First-principles data

Task: estimate the r²SCAN+rVV10 result for trigonal Ca2Cu3(11-20) (P-3m1, trigonal) (8.2 Å thick layer).
Answer: calculated band gap 0.00 eV

Q: What does PBEsol give for monoclinic Ni3AgSn2Bi(010) (Cm, monoclinic) (6.3 Å thick layer)?
A: The calculated band gap is 0.00 eV.

Q: What does HSE06 give for tetragonal Ta8Co(110) (I4/mmm, tetragonal) (20.3 Å thick layer)?
A: The calculated band gap is 0.00 eV.

Task: estimate the optPBE-vdW result for tetragonal FeCoNi (P4/mmm, tetragonal).
Answer: calculated band gap 0.00 eV

Q: What does HSE12s give for monoclinic Ga7Al3(100) (C2/m, monoclinic) (14.8 Å thick layer)?
A: The calculated band gap is 0.00 eV.

Q: What does r²SCAN+rVV10 give for monoclinic Pd2TeSeO6 (Cm, monoclinic)?
A: The calculated band gap is 1.31 eV.

Task: estimate the r²SCAN+D3(BJ) result for δ-Pd2Al3(11-20) (P-3m1, trigonal) (6.3 Å thick layer).
Answer: calculated band gap 0.00 eV

Q: What does optB88-vdW give for monoclinic La2PdRh (Pm, monoclinic)?
A: The calculated band gap is 0.00 eV.

Task: estimate the HSE06 result for tetragonal Ti3InAl2(110) (P4/mmm, tetragonal) (6.1 Å thick layer).
Answer: calculated band gap 0.00 eV

Q: What does HISS give for the (001) surface of CaGa2Al (Pnma) (16.7 Å film)?
A: The calculated band gap is 0.00 eV.

Q: What does PBEsol give for monoclinic WAlSe4 (C2/m, monoclinic)?
A: The calculated band gap is 0.00 eV.

Task: estimate the r²SCAN+SOC result for tetragonal MgRu2Sn2(100) (P4/mbm, tetragonal) (7.4 Å thick layer).
Answer: calculated band gap 0.00 eV

Q: What does HSE06 give for tetragonal Rb2RuCl4Br2(100) (I4/mmm, tetragonal) (3.6 Å thick layer)?
A: The calculated band gap is 1.90 eV.

Q: What does r²SCAN+SOC give for the (010) surface of HfNb11 (Cmmm) (13.9 Å film)?
A: The calculated band gap is 0.00 eV.

Q: What does r2SCAN give for monoclinic Ca2PtAs2 (C2/m, monoclinic)?
A: The calculated band gap is 0.00 eV.

Task: estimate the PBEsol result for rhombohedral MgLa2SnO6(11-20) (R-3, rhombohedral) (8.5 Å thick layer).
Answer: calculated band gap 2.68 eV